DFT results

reaction Ru(EtCp)(dmpd)* → Ru(CH3C(CH)CHC(CH2)CH3)(EtCp)* + H* on Ru(0001), dmpd: 2,4-dimethylpentadienyl by harmonic transition-state theory on optB88-vdW//rev-vdW-DF2 (remark: the same calculation in rev-vdW-DF2 missed its lab check on barriers; an adsorbed state has a lower form, perhaps behind a barrier) => log10 of the forward rate constant in s⁻¹ (200 °C) 9.0, log10 of the forward rate constant in s⁻¹ (300 °C) 9.7, log10 of the forward rate constant in s⁻¹ (400 °C) 10.2